{"formula": "Sn₃Sb₄", "sg": "R3̄m, No. 166", "case": "(0001) slab", "xc": "RPBE", "remark": "relaxed again to a volume 9% larger than its try's", "adsorption energy of H by RPBE [eV]": 0.52}
{"formula": "Ag4Cd3Sn2Se9", "sg": "P1", "xc": "r2SCAN+rVV10", "net magnetic moment [μB/atom]": 0.00}
{"formula": "Sr₂NiH₅", "sg": "I4mm, No. 107", "xc": "HSE", "calculated band gap [eV]": 0.94}
{"formula": "ThIrH₃", "sg": "P2₁/m, No. 11", "xc": "r²SCAN", "elongation of the equilibrium shape": 1.16, "flatness of the equilibrium shape": 1.1, "share of the equilibrium shape on its main form of face [%]": 28, "mean surface energy of the equilibrium shape [J/m²]": 0.965, "formation energy of a 5 nm particle [eV per atom]": -0.518, "sphericity of the equilibrium shape": 0.91}